First-principles data

[r2SCAN+rVV10] MgKSb (#129), temperature: 600 K: median free path of the heat carriers = 15 nm, median speed of heat-carrying phonons = 2.0 km s⁻¹, median τ_ph (heat carriers) = 7.2 ps
[DFT (r2SCAN)] wurtz-stannite HgCu2SiS4: rms vibrational amplitude of Cu in the a direction at 298 K = 0.126 angstrom, rms displacement of Cu along the b axis at 298 K = 0.131 angstrom, root-mean-square displacement of copper along the c axis at 298 K = 0.120 angstrom, rms vibrational amplitude of Hg in the a direction at 298 K = 0.149 angstrom, rms displacement of Hg along the b axis at 298 K = 0.145 angstrom, root-mean-square displacement of mercury along the c axis at 298 K = 0.125 angstrom
[DFT (r2SCAN)] BiNi2Y5 (#140): maximum phonon wavenumber = 170 cm^-1, mean phonon frequency = 109 cm^-1, Debye temperature from the mean phonon frequency = 209 K, width of the widest forbidden frequency range between phonon bands = 0 cm^-1, ZPE = 20.3 meV/atom, c_V(298 K) = 0.252 kJ/(kg K)
[HSE06 + spin-orbit coupling] ordered In0.5Ga0.5S (#140), electron carriers: absolute Seebeck coefficient S(T = 900 K) at doping level N = 1e+18 cm⁻³ = -17 μV K⁻¹, absolute Seebeck coefficient S(T = 900 K) at doping level N = 1e+19 cm⁻³ = -38 μV K⁻¹, absolute Seebeck coefficient S(T = 900 K) at doping level N = 1e+20 cm⁻³ = -85 μV K⁻¹
[DFT (r2SCAN)] Zn2SrO3 (#71), temperature: 300 K: median free path of the heat carriers = 16 nm, median speed of heat-carrying phonons = 3.1 km s⁻¹, median τ_ph (heat carriers) = 5.0 ps
[HSE06 + spin-orbit coupling] Sn3As2Te2S4 (R-3m): intrinsic conductivity normalised by the relaxation time τ at 300 K = 0.052 ×10¹⁸ per Ω m s, intrinsic conductivity normalised by the relaxation time τ at 600 K = 0.71 ×10¹⁸ per Ω m s, intrinsic conductivity normalised by the relaxation time τ at 900 K = 2.3 ×10¹⁸ per Ω m s
[r2SCAN+U] Fe2MgO5 (#63), temperature: 300 K: third-order anharmonic force in classically sampled thermal configurations as a percent of the harmonic force = 16, percent of heat-carrying phonon scattering due to four-phonon processes = 6, percentage of lattice thermal conductivity from wave-like tunnelling = 8
[r2SCAN + spin-orbit coupling] ZnNa2S2 (#72), electron carriers: (PF/τ)_max (300 K) = 2.1 ×10¹⁰ W/(m K² s), (PF/τ)_max (600 K) = 5.9 ×10¹⁰ W/(m K² s), (PF/τ)_max (900 K) = 11 ×10¹⁰ W/(m K² s)